Simulation summary

[DFT (r2SCAN)] a-InGaZnO₄ cooled at a rate of 270 × 10¹² K/s, O atom (bonded to 1 In, 2 Ga and 1 Zn; to 1 In and 2 Ga without the defect; 3.36 Å from the defect) at an O vacancy holding two H (charge +2; as one H on metal and a hydroxyl; the missing O was bonded to 2 In, 1 Ga and 1 Zn; nearest metals Ga at 1.7 Å, Zn at 2.2 Å, In at 2.3 Å, In at 2.3 Å and In at 3.7 Å) (remark: such values missed their lab check; a learned potential made the glass): ¹⁷O NMR quadrupolar coupling parameter C_Q = -3.53 MHz, EFG tensor asymmetry = 0.77